DFT results

Within r²SCAN+SOC, Zn4AuTa (space group P6/mmm) is found to have a cell volume per atom of 15 Å^3/atom.